| Compound | Case | Theory | Remark | Co-adsorption energy of both molecules before reaction (negative if bound) [eV] |
|---|---|---|---|---|
| a-SiO2 (4.1 Si-CH3/nm²) | etch step (*O)3Si(CH3) + HF(g) + HF(g) → (*O)3SiF + CH4(g) + HF(g) (HF replacing CH3, with a second HF as the proton's relay), Si site with initial Si-O bond lengths of 1.62, 1.64 and 1.67 Å and Si-C of 1.85 Å, cleavage of the 1.85 Å bond, 1.45 nm² surface cell | HSE06-D3(BJ)//r2SCAN+rVV10 with a ωB97M-V cluster correction | not checked against measurements; one patch of a glass that a learned potential made; one site of one small amorphous model | -0.83 |